Computed values

- Cu2Si2O5 in P2/c: HSE ΔH_f -2.08 eV per atom
- CsRbNi18In16Sb4 in R3m: r2SCAN+rVV10 (remark: the magnetic order is undecided) largest site-resolved magnetic moment 0.14 μB, μ_0M 0.01 T, abs(P(E_F)) 6 %, lowest energy among non-FM spin configurations, referenced to FM 1 meV per magnetic atom
- CsSc20S22 in Pmm2: GGA-PBEsol V/N 18.8 Å³ per atom
- GeSeS in I212121: r2SCAN+rVV10 ρ 4.04 g/cc, ΔE vs. competing phases 4 meV/atom, energy of cohesion 3.63 eV per atom; vs expt.: GeSeS (α): density = 4 g/cm³
- TiTa2W3Re4 in R-3m: r²SCAN ΔH_f -0.32 eV per atom
- Na2Li6CeO6 in R-3: r²SCAN ρ 3.51 g/cc, energy of cohesion 4.43 eV per atom
- SmPS4 in I41/acd: HSE (remark: 4f levels left out) computed direct gap E_g^dir 3.28 eV
- Zn2SiO4 in R-3: r2SCAN+rVV10 conduction-band effective mass 0.39 m0
- Ir2(SeO3)3 in P63/m: HSE computed direct gap E_g^dir 3.21 eV
- Hf32Ga16O in I-42m, no spin: r²SCAN ρ 11.99 g/cc, energy of cohesion 5.70 eV per atom, DOS at the Fermi level 0.81 per eV per atom
- Pb in Fm-3m, (100)-oriented surface: r²SCAN workfunction 3.91 eV; vs expt.: work function = 4.01 eV ((100) face)
- ZrRu3C in Pm-3m: HSE total magnetic moment per atom 0.00 μB/atom
- Bi4Ti9O18 in P-1: GGA-PBEsol ΔH_f -2.64 eV per atom
- Ti2S3 in P63/mmc, (0001)-oriented surface: r²SCAN surface energy 0.05 J m-2
- Ca7CdO8 in Fm-3m: r²SCAN bulk modulus B 120 GPa
- Ti2TaC2Bi in P63/mmc, (0001)-oriented surface: r²SCAN workfunction 4.79 eV
- Zn2SnSiAs4 in I-42m: r2SCAN+rVV10 ρ 5.22 g/cc, ΔE vs. competing phases 13 meV/atom, energy of cohesion 3.22 eV per atom
- SrLaPt6P2 in P-4m2, (201) surface: RPBE RPBE-calculated oxygen adsorption energy ΔE_O* 0.23 eV, RPBE E_ad(CO) -1.16 eV, RPBE-calculated ΔE_ads(O) − ΔE_ads(CO) 1.39 eV
- CuZn2Al in Pmm2, (100)-oriented surface: r²SCAN surface energy 0.64 J m-2
- Sc2ZrN2 in R-3m: r2SCAN+rVV10 largest site-resolved magnetic moment 0.12 μB, μ_0M 0.00 T, abs(P(E_F)) 0.00 %, lowest energy among non-FM spin configurations, referenced to FM -33 meV per magnetic atom
- MgNb2Se4 in Pbcn, (201)-oriented surface: r²SCAN surface energy 0.78 J m-2
- Zn(OH)2 in P-3m1: HSE computed direct gap E_g^dir 4.90 eV
- Y2O2Te in P-3m1: r2SCAN+rVV10 ρ 5.94 g/cc, ΔE vs. competing phases 89 meV/atom, energy of cohesion 6.57 eV per atom
- Y3Al3Ti2O12 in Ia-3d: r²SCAN (remark: the magnetic order is undecided) total magnetic moment per atom 0.10 μB/atom